Computed values

[DFT-r2SCAN] monoclinic hafnium oxide [P2_1/c, no. 14], F(O)–V(Hf) pair, charge -3, on the O site with 3 Hf at 2.04 to 2.14 Å, atom: F with 2 Hf at 2.06 to 2.16 Å and 2 O at 2.49 to 2.67 Å, part of the defect: Bader charge of F (ground state) = -0.75 e